DFT-PBEsol gives YScCu$_{2}$Si$_{2}$ (Imm2, no. 44) (remark: doubtful: the cell and its end members may not have kept one structure) an excess enthalpy over a mechanical mixture of P63/mmc YCuSi and P63/mmc ScCuSi of 25 meV per atom. BEEF-vdW gives YSc$_{3}$Cu$_{4}$Si$_{4}$ (C2/m, no. 12) (remark: doubtful: the cell and its end members may not have kept one structure) an excess enthalpy over a mechanical mixture of P63/mmc YCuSi and P63/mmc ScCuSi of 8.523 meV per atom.